compound  system  functional  remark  result
orthorhombic Pca2_1 HfO₂ with Al and Si on 12.5% and 6.25% of the cation sites and compensating V_O on 3.12% of the O sites  zero pressure, one Hf₂₆Al₄Si₂O₆₂ SQS  r2SCAN+rVV10  -  average AIM (Bader) charge of Al 2.59 e; average AIM (Bader) charge of Hf 2.72 e; average AIM (Bader) charge of Si 3.31 e; average AIM (Bader) charge of O -1.41 e
Zn and Si co-doped wurtzite AlN (8.33% and 8.33% of cation sites, respectively)  (0001) thin film under +1% biaxial strain, one quasirandom Al₄₀Zn₄Si₄N₄₈ supercell  r2SCAN+rVV10  -  average AIM (Bader) charge of Al 2.50 e; average AIM (Bader) charge of Zn 1.10 e; average AIM (Bader) charge of Si 3.13 e; average AIM (Bader) charge of N -2.44 e
Sr and Sn co-doped wurtzite AlN (12.5% and 12.5% of cation sites, respectively)  zero pressure, one Al₃₆Sr₆Sn₆N₄₈ SQS  r2SCAN+rVV10  -  average AIM (Bader) charge of Al 2.49 e; average AIM (Bader) charge of Sn 1.99 e; average AIM (Bader) charge of Sr 1.41 e; average AIM (Bader) charge of N -2.29 e
Cr-doped zinc-blende AlN (50% of cations replaced)  zero pressure, one Al₂₄Cr₂₄N₄₈ SQS  r2SCAN+rVV10  an electronic state is unsure  average AIM (Bader) charge of Al 2.49 e; average AIM (Bader) charge of Cr 1.51 e; average AIM (Bader) charge of N -2.00 e
magnesium and tantalum co-doped AlN, hexagonal BN-like polymorph with planarity enforced, 25% and 12.5% of cation sites respectively  lattice-matched in plane to wurtzite (0001), biaxially strained by +3%, one SQS supercell (Al₃₀Mg₁₂Ta₆N₄₈)  r2SCAN+rVV10  -  average AIM (Bader) charge of Al 2.52 e; average AIM (Bader) charge of Ta 2.53 e; average AIM (Bader) charge of Mg 1.70 e; average AIM (Bader) charge of N -2.32 e
layered hexagonal (held flat) AlN with compensating vacancies on 2.08% of the cation sites and compensating vacancies on 2.08% of the N sites  Al₄₇N₄₇ cell at its equilibrium lattice parameters  r2SCAN+rVV10  -  average AIM (Bader) charge of Al 2.52 e; average AIM (Bader) charge of N -2.52 e
Ca and Hf co-doped wurtzite Al₀.₇₅Sc₀.₂₅N (8.33% and 8.33% of cation sites, respectively)  zero pressure, one Al₂₈Sc₁₂Hf₄Ca₄N₄₈ SQS  r2SCAN+rVV10  -  average AIM (Bader) charge of Al 2.49 e; average AIM (Bader) charge of Hf 2.32 e; average AIM (Bader) charge of Sc 1.89 e; average AIM (Bader) charge of Ca 1.43 e; average AIM (Bader) charge of N -2.24 e
NaCl-type AlN with Sc substituting 16.7% of the cations  zero pressure, one Al₄₀Sc₈N₄₈ SQS  r2SCAN+rVV10  -  average AIM (Bader) charge of Al 2.54 e; average AIM (Bader) charge of Sc 1.89 e; average AIM (Bader) charge of N -2.43 e